Simulation summary

With DFT-r2SCAN, we obtain for TlPb2TaO6 [C2/m] an effective mass of holes in the b direction of 0.88 mₑ, an effective mass of holes in the [101̄] direction of 1.1 mₑ and a valence-band hole effective mass at an angle of 21° to the reciprocal axis c* of 3.1 mₑ.

Calculations on orthorhombic SrCaAuSi₃ [Fmmm] with DFT-r2SCAN yield a plasma energy of 1.94 eV, a v_F,rms of 5.34 ×10⁵ m/s, a product of resistivity and mean free path of 71.6 ×10⁻¹⁶ Ω m², a smallest principal plasma frequency of 1.50 eV, a plasma frequency along the direction where it is highest of 2.14 eV and a best-axis ρλ of 57.7 ×10⁻¹⁶ Ω m².

With DFT-r2SCAN, we obtain for hexagonal Y₃RhGa₃Ge₂ [P6̄2m] a compression modulus of 96 GPa.

Calculations on orthorhombic HfZrPd₂ [Pmc2₁] with DFT-r2SCAN yield a calculated E_g^SOC of 0.00 eV.